{"compound": "zinc-blende Si0.5Ge0.5", "system": "vacancy–hydrogen complex (Vac_Si–H_i), an ordered alloy, charge -1, spin 1, about C3v symmetry, nucleus: Ge with 4 Si at 2.40 Å, 4.06 Å from the atom with the most spin, mean of 3 alike", "method": "PBEsol on HSE06 geometries", "remark": "the isotropic part lacks core polarization", "⁷³Ge isotropic HF parameter a [MHz]": -3.61, "⁷³Ge axial hyperfine parameter b (defined by A∥ = a + 2b) [MHz]": -0.69}
{"compound": "alpha-quartz germanium oxide", "space_group": "#152", "system": "vacancy–vacancy complex (Vac_O–Vac_O), charge +1, spin 1/2, about C1 symmetry, nucleus: Ge with 3 O at 1.76 to 1.77 Å and 1 Ge at 2.56 Å, 2.56 Å from the atom with the most spin", "method": "DD-PBE0 on HSE06 geometries", "remark": "this charge is never the stable one; the isotropic part lacks core polarization", "⁷³Ge isotropic HF parameter a [MHz]": -258, "⁷³Ge axial hyperfine parameter b (defined by A∥ = a + 2b) [MHz]": -8.49}
{"compound": "germanium-I", "system": "vacancy–vacancy complex (Vac_Ge–Vac_Ge), at the measured lattice, charge -3, spin 1/2, about C1 symmetry, nucleus: Ge with 3 Ge at 2.49 to 2.53 Å, 4.29 Å from the atom with the most spin", "method": "r2SCAN on HSE06 geometries", "remark": "probably depends on the cell's size; sensitive to the k-mesh; rough, as it's sensitive to the k-mesh; the isotropic part lacks core polarization", "⁷³Ge isotropic HF parameter a [MHz]": 13.4, "⁷³Ge axial hyperfine parameter b (defined by A∥ = a + 2b) [MHz]": 0.63}